DFT results

r2SCAN, corrected for spin-orbit coupling run on Tl3PS4 (Pnma) finished: calculated smallest direct band-gap energy E_g,dir = 2.27 eV [experiment: band gap = 2.0 eV (from S K emission and absorption edges, error 0.2 eV, X-ray emission and absorption)]